Calculated properties

* quartz-type GeO2, Ge monovacancy, charge -3, spin 1/2, about C1 symmetry, nucleus: Ge with 4 O at 1.73 to 1.77 Å, 1.77 Å from the atom with the most spin: r²SCAN on HSE06 geometries (remark: this charge is never the stable one) ⁷³Ge quadrupolar coupling constant 10.3 MHz, N↑ − N↓ in the atom's Voronoi cell -0.009 electrons
* alpha-Al2O3, complex of Ge replacing Al and an Al monovacancy, charge 0, spin 1, about C1 symmetry, nucleus: Ge with 6 O at 1.84 to 1.95 Å, part of the defect, 3.81 Å from the atom with the most spin: HSE (remark: the ground state is unsure) ⁷³Ge quadrupolar coupling constant -7.96 MHz, quadrupole asymmetry parameter 0.56, N↑ − N↓ in the atom's Voronoi cell 0.000 electrons
* β-Si3N4, complex of Ge replacing Si and interstitial O, charge -1, spin 1/2, about C1 symmetry, nucleus: Ge with 4 N at 1.82 to 1.83 Å, part of the defect, 2.71 Å from the atom with the most spin: HSE (remark: this charge is never the stable one) ⁷³Ge quadrupolar coupling constant 11.0 MHz, quadrupole asymmetry parameter 0.49, N↑ − N↓ in the atom's Voronoi cell -0.004 electrons, l = 1 component of the spin population in the atom's PAW sphere -0.002 electrons